DFT results

At the r2SCAN molecular dynamics level, the recoil ejection of Ge from the surface of bare Ge(111), with adatoms and rest atoms (2×2) (kick along the outward normal to the Ge atom, which has 4 Ge-Ge bonds to the surface and is outermost, 1.66 nm² cell at 0 K, one trajectory after a recoil of 5.939 eV) shows a greatest force pulling the Ge back of 2.82 eV/Å, a rise of the Ge at the greatest force of 0.83 Å, an angle of its flight from the normal (as the Ge comes clear) of 1 degrees, a kinetic energy of its lateral motion (as the Ge comes clear) of 0.00 eV, a kinetic energy of the slab (as the Ge comes clear) of 0.59 eV and a largest displacement in the slab (as the Ge comes clear) of 0.71 Å.